[PBEsol + Boltzmann transport with a constant mean free path] Y₄RuCd (F4̄3m, #216), crystal structure from r2SCAN (remark: the same calculation in r2SCAN missed its lab check): apparent carrier density from the size of the mean Hall coefficient at 295 K = 2.58 ×10²² cm⁻³, Hall mobility at 295 K per nm of mean free path = 0.390 cm²/(V s)
[r2SCAN+rVV10] hydroxylated α-cristobalite SiO₂(101) with 4.9 single silanols per nm², reaction O-Hf(NEtMe)2(OH)* + H2O → O-Hf(NEtMe)(OH)2* + HNEtMe (co-reactant's ligand exchange; following O-H* + Hf(NEtMe)4 → O-Hf(NEtMe)3* + HNEtMe and then O-Hf(NEtMe)3* + H2O → O-Hf(NEtMe)2(OH)* + HNEtMe; the grafted Hf is bonded to one O and one OH of the surface), surface supercell of 1.63 nm²: H-N distance at the transition state (a bond that the reaction forms) = 1.41 Å, Hf-O distance at the transition state (a bond that the reaction forms) = 2.33 Å, O-H distance at the transition state (a bond that the reaction breaks) = 1.15 Å, Hf-N distance at the transition state (a bond that the reaction breaks) = 2.17 Å, lower bound on the transition state's imaginary frequency = 730 cm-1
[ωB97M-V//r2SCAN+rVV10] hydroxylated m-ZrO₂(1̄11) with 4.5 bridging OH/nm², reaction MoCl5 → MoCl4* + Cl* at a full inhibitor layer of bis(dimethylamino)dimethylsilane (bound by SiMe2(NMe2)2 + H* → SiC4H12N* + C2H7N; 2.3 per nm²), less one molecule per cell,, supercell area of 1.33 nm² (remark: not checked against measurements; in the adsorbed product the ligand only bridges to the surface; other bonds change too): reaction energy (from the separated reactants to the adsorbed products) = -3.78 eV
[r2SCAN-D4//rev-vdW-DF2] solid Ti(C12H20N)(C7H7) (C12H20N has SMILES CC(C)(C)c1ccc(C(C)(C)C)[n-]1, C7H7 has SMILES C1=CC=C[CH-]C=C1), P21/c molecular solid, 4 f.u. in each primitive cell, hypothetical packing borrowed from the analogous zirconium compound (remark: the same calculation in rev-vdW-DF2 missed its lab check on differences between like compounds): static sublimation energy (no vibrations) = 104.2 kJ/mol, sublimation enthalpy at 298 K (estimated as the static energy minus 2RT) = 99.2 kJ/mol, D4 dispersion part of the static sublimation energy = 69.7 kJ/mol
[HSE06 on r2SCAN geometries] amorphous InGaZnO4 of low density (5.53 g/cm³), O atom (bonded to 1 Ga and 2 Zn; 3.75 Å from the defect) at interstitial H (charge +1; as a hydroxyl; nearest metals Zn at 2.4 Å, Ga at 2.6 Å, Ga at 2.6 Å, In at 3.1 Å and Zn at 3.2 Å) (remark: such values missed their lab check; a learned potential made the glass): quadrupole coupling C_Q of ¹⁷O = -3.96 MHz
[r2SCAN+rVV10] Si₃₂C₁₆O₄₈H₃₂ supercell representing OSG (SiCOH) with one CH₂ bridge per three oxygen bridges, one Ne atom, TS structure at the bottleneck window of one cell, a ring made up of 8 Si, 2 C and 6 O, centered 1.51 Å from the nearest atom of the guest-free glass, shortest contact r(Ne···H) = 2.34 Å (remark: the glass is a bond-switching model): Bader charge of Ne = -0.03 e, largest displacement of an atom of the glass = 0.95 Å, strain energy of the glass = 0.15 eV
[r2SCAN on HSE06 geometries] wurtzite GaN (P63mc), vacancy of Ga, charge -1, spin 1, about Cs symmetry: net spin on all the Ga atoms = -0.04 electrons, net spin on all the N atoms = 2.04 electrons
[r2SCAN ΔSCF on r2SCAN+rVV10 geometries] clean C54-TiSi₂(001), Cl atom (in C2H6AlCl; bonded to Al, and to Ti of the surface) of reacted AlMe2Cl (inserted into a surface bond), surface concentration Γ = 0.64 nm⁻² (remark: not checked against measurements; the thin slab distorts; the surface is metastable, as it has a lower form; other products may be lower): core-level Cl 2p3/2 binding-energy shift (relative to Cl bonded to Al in gaseous AlMe2Cl, after adding the adsorbate-free surface's work function) = -2.42 eV, initial-state part of the Cl 2p3/2 shift (relative to Cl bonded to Al in gaseous AlMe2Cl, after adding the adsorbate-free surface's work function) = 0.31 eV, final-state (screening) part of the Cl 2p3/2 shift (relative to Cl bonded to Al in gaseous AlMe2Cl, after adding the adsorbate-free surface's work function) = -2.73 eV
[r2SCAN+rVV10 on rescaled r2SCAN geometries] ScAl (Pm3̄m, #221), F interstitial, HF and H₂ partial pressures of 1 bar each, compound formation neglected (remark: not checked against measurements; beyond the dilute limit, so only a formal value): log10 of the solubility in F atoms per host atom (100 °C) = 2.4, log10 of the solubility in F atoms per host atom (400 °C) = -0.4, log10 of the solubility in F atoms per host atom (800 °C) = -1.5
[rev-vdW-DF2] bare W(110), ordered monolayer of the phosphonic acid C6H6F9O3P (R-PO(OH)2 → RPO3H* + ½ H2, R = 1H,1H,2H,2H-perfluorohexyl), 3.54 molecules per nm², 1 per cell: number of gauche bonds in the tails = 0 per cell, mean number of bonds to the surface = 3 per molecule, mean bond length from the molecule's O to the surface's W = 2.27 Å
[r2SCAN] silicon-I, migration of the Pt interstitial, path: the lowest for long-range travel, charge 0 (remark: an unconfirmed saddle; this method missed its lab check): migration barrier at a hydrostatic volume change of -1.5% = 0.238 eV, migration barrier at a hydrostatic volume change of +1.5% = 0.339 eV, migration barrier at -2% biaxial strain in the (001) plane in the most favourable orientation = 0.163 eV, migration barrier at +2% biaxial strain in the (001) plane in the most favourable orientation = 0.338 eV, migration barrier at -1% strain under uniaxial stress along [110] in the most favourable orientation = 0.249 eV, migration barrier at +1% strain under uniaxial stress along [110] in the most favourable orientation = 0.297 eV
[PBE0-D3(BJ) on r2SCAN+rVV10 geometries] H₁₂Si₁₀₈ model of a-Si:H with 10% H, one CH4 molecule, at the diffusion bottleneck of one model cell, within a ring of 9 silicon atoms, centred 1.64 Å from the nearest atom of the undistorted glass, with a closest contact of 1.96 Å between H and H (remark: not checked against measurements; a learned potential made the glass; bonds of the glass change; a lower path may be missing): barrier to permeation (highest point of the easiest path through the glass, relative to the free gas) = 5.72 eV, barrier to diffusion (highest point of the easiest path through the glass, relative to the lowest site) = 5.78 eV
[PBEsol] rock-salt tantalum carbide, Mg incorporated on the Ta sublattice (remark: not checked against measurements): relaxation volume = -0.2 Å³, slope of the formation energy with tensile biaxial strain in the (001) plane = 7 meV/%, slope of the formation energy with tensile strain under uniaxial stress along [100] = 3 meV/%
[r2SCAN+rVV10] perovskite cell of 8 SrTiO₃ units with 1 of its titanium atoms replaced by cerium, stress-free, space group R3, pseudocubic axes a ≤ b ≤ c (remark: not checked against measurements; omits the quantum motion that keeps real SrTiO3 non-polar; includes local shifts around the defects): mean polar displacement of Ti along a = 0.101 Å, mean polar displacement of Ti along b = 0.101 Å, mean polar displacement of Ti along c = 0.101 Å
[PBEsol] theta-copper dialuminide, Cu vacancy (remark: not checked against measurements): change in formation energy at a hydrostatic volume change of -1.5% = -62 meV, change in formation energy at a hydrostatic volume change of +1.5% = 55 meV, change in formation energy at -2% biaxial strain in the (001) plane = -144 meV, change in formation energy at +2% biaxial strain in the (001) plane = 67 meV, change in formation energy at -1% strain under uniaxial stress along [100] = -20 meV, change in formation energy at +1% strain under uniaxial stress along [100] = 13 meV
[rev-vdW-DF2//r2SCAN+rVV10] TiN (100), bare, reaction [C2H3O2]* + Zr(NMe2)4 → NMe2* + [C2H3O2]Zr(NMe2)3* (Zr(NMe2)4 = tetrakis(dimethylamido)zirconium) at a full inhibitor layer of acetic acid (bound by AcOH → C2H3O2* + ½ H2; 5.6 per nm²), supercell area of 1.78 nm² (remark: not checked against measurements; a higher saddle may lie on the way; an unconfirmed saddle): transition-state energy (relative to the separated reactants) = 1.95 eV
[r2SCAN+rVV10//rev-vdW-DF2] reaction PhEt* + O* → cyclo[C(CH2CH2)CHCHCHCHCH]* + OH* on Ru(10-15), PhEt: ethylbenzene (remark: not checked against measurements): reaction energy (each species adsorbed separately) = 0.04 eV
[LDA on PBEsol geometries] Cu (Fm-3m), randomly placed interstitial N atoms, 12.0 per 100 lattice sites: density of states at the Fermi level = 0.33 states/(eV atom)
[ωB97M-V//PBE0-D3(BJ)] gas-phase reaction Y(OEt)3 → YH(OEt)2 + MeCHO (remark: not checked against measurements): reaction enthalpy at 298 K = 237.8 kJ/mol, Gibbs energy of reaction at 298 K and 1 bar = 188 kJ/mol, Gibbs energy of reaction at 500 K and 1 bar = 151 kJ/mol, Gibbs energy of reaction at 700 K and 1 bar = 113 kJ/mol
[r2SCAN] GeSi₃ (P4̄m2, #115), As interstitial, chemically ordered alloy (remark: the spin is unsure; a lower state may be missing): unpaired electrons (charge +1) = 0.0, unpaired electrons (charge 0) = 1, unpaired electrons (charge -1) = 0.0, local moment on the As atom (charge 0, in its PAW sphere) = 0.23 μB
[r2SCAN+rVV10] amorphous HfO₂ with 6.7 OH per 100 Å² of surface, reaction C4H10O3P* + H2O → BuPO3H2 + OH* at a full inhibitor layer of butylphosphonic acid (bound by BuPO3H2 + OH* → PC4H10O3* + H2O; 3.3 per nm²), supercell area of 1.19 nm² (remark: one patch of a glass that a learned potential made; the saddle may be that of another motion): Bader charge of the reacting H atom at the transition state = 0.64 e
[transition-state theory on rev-vdW-DF2//r2SCAN+rVV10] hydroxylated anatase TiO₂(001) (4.7 terminal OH nm⁻²), reaction O-H* + TiCl4 → O-TiCl3* + HCl (first ligand exchange), surface supercell of 1.28 nm² (remark: r2SCAN+rVV10 missed its lab check on barriers; a more strongly bound state lies off this path; other bonds change too; the products lie above the transition state): log10 of the rate constant of crossing the barrier in s⁻¹ (from the adsorbed state, 100 °C) = 11.2, log10 of the rate constant of crossing the barrier in s⁻¹ (from the adsorbed state, 200 °C) = 11.5, log10 of the rate constant of crossing the barrier in s⁻¹ (from the adsorbed state, 300 °C) = 11.7, log10 of the rate constant of crossing the barrier in s⁻¹ (from the adsorbed state, 400 °C) = 11.9
[ωB97X-D3(BJ)] gaseous SiHF⁺, doublet, cation of: fluorosilylene: harmonic wavenumber (mode 1 of 3 in ascending order) = 672 cm-1, harmonic wavenumber (mode 2 of 3 in ascending order) = 1035 cm-1, harmonic wavenumber (mode 3 of 3 in ascending order) = 2019 cm-1
[HSE06 + transition-state theory with a kT/h prefactor] an O vacancy near the interface of orthorhombic Hf0.5Zr0.5O2(100) on amorphous SiO2, 5.0 Å into the amorphous SiO2 from interface 1, total charge +1, reaction: Si-H-Si → Si-Si + H on a nearby anion (remark: one path at one site in one model; not checked against measurements): log10 of the zero-point-corrected forward rate per second (at 125 °C) = -5.0, log10 of the zero-point-corrected forward rate per second (at 400 °C) = 2.5